compound; space group; case; theory; mean atomic volume [A^3/atom]
CGaMo2 MAX phase; P6_3/mmc; (11-20) biaxial strain, ε = -2.4%; PET-OMat-S (machine-learned potential); 13